Simulation summary

tetragonal Au₃Ti₄ in I4/mmm, #139 was studied in MACE-MPA-0 (machine-learned potential), where its lowest optical phonon at the zone centre (negative if imaginary) equals 69.59 cm⁻¹.
Within N12, CdMg3S3Te in R3m is found to have a lowest optical phonon at the zone centre (negative if imaginary) of 56.97 cm⁻¹.
Within PBEsol, Hf4Fe3Zn in P4/mmm is found to have a lowest optical phonon at the zone centre (negative if imaginary) of 50.18 cm⁻¹.
BaAu2F12 in P-4m2 was studied in PET-MAD-S 1.6+D3(BJ) (machine-learned potential), where its lowest optical phonon at the zone centre (negative if imaginary) equals 46.83 cm⁻¹.